Computed values

Pt$_{4}$Co$_{5}$ (100) surface (space group No. 139), 7.8-Å-thick slab
functional: DFT (r2SCAN)
work function φ: 4.61 eV

MoNb$_{10}$ (001) surface (space group No. 12), 18.5-Å-thick slab
functional: r²SCAN+SOC
remark: doubtful: it includes the strain energy of another functional's geometry
γ$_{surf}$: 2.53 J/m^2

Mn2ZnC (space group R-3m), N substituting for C, 1 in 7
functional: hybrid DFT (HSE06)
remark: doubtful
total spin magnetic moment of the cell: 43.8 μB

NiPd$_{3}$Sb$_{8}$ (space group No. 148)
functional: DFT (PBEsol)
N(E) within ~0.4 eV of E$_{F}$: 0.357 states/eV per atom

Zn$_{3}$Cd$_{5}$S$_{7}$Se (space group No. 156), I substitutional on S (site 5 of 7), sublattice concentration 1/21
functional: MACE-MPA-0 (machine-learned potential)
ΔE$_{sub}$: 0.55 eV

Al$_{2}$Sr$_{3}$Si$_{2}$ (space group No. 12), Ge substitutional on Al, sublattice concentration 1/10
functional: hybrid DFT (HSE06)
ΔE$_{sub}$: -0.25 eV

Ni$_{5}$Sc (space group No. 191), Al substitutional on Ni (6-fold site), x_Al = 6.67%
functional: DFT (PBEsol)
remark: doubtful
total spin magnetic moment of the cell: 1.067 μB

PdCu$_{2}$Pt$_{3}$Rh$_{3}$Ti$_{3}$ (space group No. 2)
functional: DFT (PBEsol)
formation enthalpy: -0.71 eV/atom

Ge$_{2}$SbTe$_{4}$ (space group No. 2)
functional: OFR2
N(E) within ~0.4 eV of E$_{F}$: 0.353 states/eV per atom

Pd9CuIn2 (space group P4/mmm), neutral In vacancy, 24-atom cell, from the pure elements
functional: BEEF-vdW
remark: doubtful: it includes the strain energy of another functional's geometry
E$_{f}$: 2.57 eV

Hf3Ti2C2N3 (space group R-3m), neutral Ti-on-Hf antisite (next to 6 N), 40-atom cell, from the pure elements
functional: GAM
remark: doubtful: it includes the strain energy of another functional's geometry
E$_{f}$: 0.02 eV

Mg$_{2}$SiO$_{4}$ (magnesium orthosilicate) (space group No. 36), Te substitutional on Mg (4-fold site), sublattice concentration 1/20
functional: hybrid DFT (HSE06)
remark: doubtful: a label or description may not fit the structure that was computed
average of the 4 shortest interatomic distances from the doping site: 2.150 Å